Task: estimate the PBEsol result for MgGa2Se4 (space group Fd-3m, no. 227).
Answer: mean electron effective mass 0.37 electron masses

Task: estimate the optB88-vdW result for H2GaBr5 (space group P1, no. 1).
Answer: mean electron effective mass 0.74 electron masses

Task: estimate the r2SCAN result for Sn5SSe2Te2 (space group R3m, no. 160) (remark: doubtful: the gap is so narrow that the bands may be inverted).
Answer: mean electron effective mass 0.17 electron masses

Q: What does LDA give for In2SnSe5 (space group P1, no. 1)?
A: The mean electron effective mass is 0.12 electron masses.

Q: What does GAM give for NaHgSbTe4 (space group I-4, no. 82)?
A: The mean electron effective mass is 0.29 electron masses.

Task: estimate the r2SCAN+rVV10 result for CaSiSeO6 (space group P312, no. 149).
Answer: mean electron effective mass 0.66 electron masses

Q: What does HISS give for MgAg2SiSe4 (space group I-42m, no. 121)?
A: The mean electron effective mass is 0.19 electron masses.

Q: What does PBEsol give for LiScAuIn (space group F-43m, no. 216) (remark: doubtful: the gap is so narrow that the bands may be inverted)?
A: The mean electron effective mass is 0.71 electron masses.

Task: estimate the PBEsol+D3 result for Al3PAs2 (space group I-4m2, no. 119) (remark: doubtful).
Answer: mean electron effective mass 0.31 electron masses

Q: What does r2SCAN give for Sc3InBN5 (space group Imm2, no. 44)?
A: The mean electron effective mass is 1.56 electron masses.

Task: estimate the r2SCAN+rVV10 result for MgZnCd2S2Se2 (space group Pm, no. 6).
Answer: mean electron effective mass 0.16 electron masses

Q: What does HSE06 give for Hg2Zn2Se3Te (space group C2, no. 5)?
A: The mean electron effective mass is 0.07 electron masses.